First-principles data

Calculations on an O atom (bonded to 2 In and 1 Ga; 2.86 Å from the defect) at an O vacancy (charge 0; the missing O was bonded to 2 In and 1 Ga; nearest metals In at 1.7 Å, Ga at 1.7 Å, In at 1.8 Å, Zn at 3.4 Å and In at 3.8 Å) in reduced-density amorphous InGaZnO4 (ρ = 4.75 g cm⁻³) with r²SCAN (remark: such values missed their lab check; a learned potential made the glass) yield a ¹⁷O quadrupolar coupling constant C_Q of 5.34 MHz and a quadrupolar asymmetry parameter η_Q of 0.13.